Computed values

HSE gives the (11-20) surface of SrAgP [P63/mmc] (4.4-Å-thick slab) a surface energy σ of 0.80 J m-2.

optPBE-vdW gives the (110) surface of TaWGe2Si2 [P4/mmm] (11.6-Å-thick slab) (remark: doubtful: it includes the strain energy of another functional's geometry) a surface energy σ of 1.96 J m-2.